First-principles data

## H diffusion along the Σ5 (310)[001] symmetric tilt grain boundary in fcc Ag
RPBE results
remark: the same calculation in r2SCAN missed its lab check
segregation energy from its most stable site in bulk Ag (negative if bound): -0.19 eV